compound  space group  system  functional  remark  result
GaGd3O6  Cmc21, #36  -  PBEsol, at the ground state's structure  -  estimated depth of Ce³⁺'s 5d level below the conduction band -0.16 eV
tetragonal strontium stannate  I4/mcm, #140  -  r²SCAN (on a learned potential's structures, which DFT didn't relax again where its forces were small, with any size correction from that potential's own relaxations)  here with no correction for the supercell's size  migration barrier for interstitial Cu along the easiest path 1.404 eV
As2Ga2Sr  P2/m, #10  -  r2SCAN  -  volume 24.4 Å³ per atom
BaO5PdY2  P4/mbm, #127  -  HSE06  -  theoretical band gap 3.91 eV
Ca2LaO6Ru(11-1) surface  Pc, #7  -  r2SCAN  may be polar  surface energy 1.30 J/m²
CaCrO6Te  P312, #149  -  r²SCAN+rVV10  -  largest atomic moment 1.62 μB; magnetisation 0.00 T
Be3Te4Zn  P-43m, #215  neutral Te vacancy (V_{Te}), tellurium-rich environment  r²SCAN+rVV10  -  formation energy 3.88 eV
NiSeO4 (nickel selenate)  Cmcm, #63  -  r²SCAN+U+rVV10, with faces that a learned potential relaxed and DFT didn't  -  formation energy of a 5 nm particle, from slabs that a learned potential relaxed and DFT didn't -0.899 eV per atom
Li3PaSe4  P2/c, #13  -  HSE06  -  theoretical band gap 2.26 eV
C15b Cu4MgSn(211) surface  -  -  r2SCAN  -  surface energy 1.42 J/m²
MoV2W  F-43m, #216  -  r2SCAN  -  shear modulus 64 GPa; Young's modulus 176 GPa
B4Fe3O12Pr  R32, #155  neutral O vacancy (V_{O})  r²SCAN+U  4f moments left out  change of the net moment by a vacancy 2 μB